Simulation summary

- O dangling bond (backed by two Al) with F in place of the O near the interface of amorphous Al2O3 on monolayer MoS2, within non-crystalline Al2O3, 1.7 Å from interface no. 1: HISS (remark: one site in one model; shallow levels aren't counted) stable charge state across the band gap of monolayer MoS2 0.00 e